BaAl2ZrO6 (space group I-42m) was studied in rigid-ion Morse (force field), where its atomic volume equals 10.8 Å³ per atom.